compound	symmetry	system	functional	remark	total magnetization of the cell [μ_B]	maximum site-projected spin moment [μ_B]
Hf3ZrS8	P-3m1	Ta substituting for Hf (site 1 of 2), 1 in 9	rVV10	doubtful: the moment doesn't fit the electron count, so bands are partly filled on this k-mesh	0.607	0.178
CaAg2GeO4	I-42m	point defect P_{O}, 1 in 16	PW91	doubtful	0.333	0.110